Computed values

Formula	Symmetry	Theory	Result
Ni5GaP	No. 123	DFT (r2SCAN)	imaginary part of the interband dielectric function at 0.5 eV 26; imaginary part of the interband dielectric function at 0.75 eV 49; imaginary part of the interband dielectric function at 1 eV 93; imaginary part of the interband dielectric function at 1.25 eV 55; imaginary part of the interband dielectric function at 1.5 eV 41; imaginary part of the interband dielectric function at 2 eV 20
Ag15ZnIn4	P4/mmm	DFT (r2SCAN)	imaginary part of the interband dielectric function at 3 eV 5.5; imaginary part of the interband dielectric function at 5 eV 3.5
Pd2Sn4Sb	No. 166	DFT (r2SCAN)	imaginary part of the interband dielectric function at 0.5 eV 101; imaginary part of the interband dielectric function at 0.75 eV 62; imaginary part of the interband dielectric function at 1 eV 40; imaginary part of the interband dielectric function at 1.25 eV 35; imaginary part of the interband dielectric function at 1.5 eV 29; imaginary part of the interband dielectric function at 2 eV 20
PtCu2Zn5	No. 139	DFT (r2SCAN)	imaginary part of the interband dielectric function at 3 eV 9.9; imaginary part of the interband dielectric function at 5 eV 6.9